## Pt3AuZn4 (P4/mmm, No. 123)
MACE-MPA-0 (machine-learned potential) results
compression modulus: 153 GPa